{"compound": "La3IrO7", "space_group": "Cmcm", "system": "Pt substituting for Ir, 1 in 4", "method": "DFT-r2SCAN", "density of electronic states g(E) within roughly 0.4 eV on either side of the Fermi level [states/eV per atom]": 0.183, "spin polarisation near the Fermi level [%]": -70.50, "total spin magnetic moment of the cell [μ_B]": 7, "largest local spin magnetic moment μ_spin [μ_B]": 1.082}
{"compound": "cubic barium zirconium ruthenium oxide (Ba₂ZrRuO₆)", "space_group": "Fm-3m", "system": "neutral Zr_Ba, 30 atoms/cell", "method": "DFT-HSE06", "density of electronic states g(E) within roughly 0.4 eV on either side of the Fermi level [states/eV per atom]": 0.065, "spin polarisation near the Fermi level [%]": -86.39, "total spin magnetic moment of the cell [μ_B]": 4, "largest local spin magnetic moment μ_spin [μ_B]": 1.272}
{"compound": "rhombohedral intermetallic Mg₃TiRh₄", "space_group": "R-3m", "system": "neutral Va_Mg (next to 6 Mg and 8 Rh), 32 atoms/cell", "method": "DFT-PBEsol", "density of electronic states g(E) within roughly 0.4 eV on either side of the Fermi level [states/eV per atom]": 0.463}
{"compound": "YRh2Pt", "space_group": "C2/m", "system": "neutral Y vacancy (20-fold site), 36-atom cell", "method": "DFT-HSE06", "density of electronic states g(E) within roughly 0.4 eV on either side of the Fermi level [states/eV per atom]": 0.516}
{"compound": "cubic iridium germanide (IrGe₂)", "space_group": "Fm-3m", "system": "Sb_Ge, substituted fraction x = 1/16", "method": "GAM", "density of electronic states g(E) within roughly 0.4 eV on either side of the Fermi level [states/eV per atom]": 0.413}
{"compound": "tetragonal intermetallic YSc₂Zn", "space_group": "P4/mmm", "method": "DFT-r2SCAN", "density of electronic states g(E) within roughly 0.4 eV on either side of the Fermi level [states/eV per atom]": 1.159}
{"compound": "NiAs-type PtSn", "space_group": "P6₃/mmc", "system": "Ir_Pt, substituted fraction x = 1/16", "method": "vdW-DF-cx", "remark": "doubtful", "density of electronic states g(E) within roughly 0.4 eV on either side of the Fermi level [states/eV per atom]": 0.350}
{"compound": "monoclinic intermetallic Ti₈Al₃", "space_group": "C2/m", "system": "Zn_Al (next to 12 Ti), substituted fraction x = 1/9", "method": "DFT-HSE06", "density of electronic states g(E) within roughly 0.4 eV on either side of the Fermi level [states/eV per atom]": 0.643}
{"compound": "tetragonal platinum silicide (Pt₂Si)", "space_group": "I4/mmm", "method": "mBEEF", "density of electronic states g(E) within roughly 0.4 eV on either side of the Fermi level [states/eV per atom]": 0.273}
{"compound": "YHfNi", "space_group": "P4/nmm", "system": "neutral Y interstitial, 24-atom cell", "method": "DFT-r2SCAN", "density of electronic states g(E) within roughly 0.4 eV on either side of the Fermi level [states/eV per atom]": 0.706}
{"compound": "trigonal strontium platinum copper silicide (SrPt₂CuSi₂)", "space_group": "P-3m1", "system": "As_Si, substituted fraction x = 1/8", "method": "SOGGA", "density of electronic states g(E) within roughly 0.4 eV on either side of the Fermi level [states/eV per atom]": 0.370}
{"compound": "anti-ThCr2Si2-type La₂BiO₂", "method": "TASK", "density of electronic states g(E) within roughly 0.4 eV on either side of the Fermi level [states/eV per atom]": 0.147}
{"compound": "tetragonal intermetallic NbRh", "space_group": "P4/mmm", "method": "DFT-HSE06", "density of electronic states g(E) within roughly 0.4 eV on either side of the Fermi level [states/eV per atom]": 0.733}
{"compound": "La3IrPt2", "space_group": "C2/m", "system": "Ni substituting for Pt (site 1 of 2), 1 in 12", "method": "DFT-r2SCAN", "density of electronic states g(E) within roughly 0.4 eV on either side of the Fermi level [states/eV per atom]": 0.592}
{"compound": "tetragonal intermetallic ScHfRhZn", "space_group": "P4mm", "system": "Li_Zn, substituted fraction x = 1/8", "method": "DFT-HSE06", "remark": "doubtful: the cells may differ in a second way, such as a distortion that only some of them made, so their differences needn't come from the stated change", "density of electronic states g(E) within roughly 0.4 eV on either side of the Fermi level [states/eV per atom]": 0.494}
{"compound": "rhombohedral intermetallic Ta₄Cr₉", "space_group": "R-3m", "system": "neutral Cᵢ, 52 atoms/cell", "method": "DFT-PBEsol", "density of electronic states g(E) within roughly 0.4 eV on either side of the Fermi level [states/eV per atom]": 0.891}
{"compound": "tetragonal intermetallic Mg₂Pd₉In", "space_group": "P4/mmm", "method": "rMS-RPBEl", "density of electronic states g(E) within roughly 0.4 eV on either side of the Fermi level [states/eV per atom]": 0.836}
{"compound": "hexagonal Ag₂V₃S₆Te", "space_group": "P-62m", "method": "DFT-HSE06", "density of electronic states g(E) within roughly 0.4 eV on either side of the Fermi level [states/eV per atom]": 0.312}
{"compound": "Ti3Sn", "space_group": "Pm-3m", "system": "Ta substituting for Sn, 1 in 8", "method": "r²SCAN+rVV10", "density of electronic states g(E) within roughly 0.4 eV on either side of the Fermi level [states/eV per atom]": 1.238}
{"compound": "tetragonal intermetallic NbRh₂Cu", "space_group": "P4/mmm", "method": "HISS", "density of electronic states g(E) within roughly 0.4 eV on either side of the Fermi level [states/eV per atom]": 0.178}
{"compound": "orthorhombic lanthanum yttrium arsenide (LaY₃As₄)", "space_group": "Cmmm", "system": "neutral Va_As (next to 2 La and 4 Y), 48 atoms/cell", "method": "DFT-PBEsol", "density of electronic states g(E) within roughly 0.4 eV on either side of the Fermi level [states/eV per atom]": 0.207}
{"compound": "tetragonal intermetallic Mg₁₂AuIn₃", "space_group": "P4/mmm", "method": "DFT-PBEsol", "density of electronic states g(E) within roughly 0.4 eV on either side of the Fermi level [states/eV per atom]": 0.427}
{"compound": "rhombohedral copper germanide (Cu₅Ge)", "space_group": "R32", "system": "Ga_Ge, substituted fraction x = 1/4", "method": "PBEsol+D3(BJ)", "density of electronic states g(E) within roughly 0.4 eV on either side of the Fermi level [states/eV per atom]": 0.266}
{"compound": "tetragonal intermetallic VAgGa", "space_group": "P4/nmm", "system": "Ta_V, substituted fraction x = 1/8", "method": "optPBE-vdW", "density of electronic states g(E) within roughly 0.4 eV on either side of the Fermi level [states/eV per atom]": 0.528}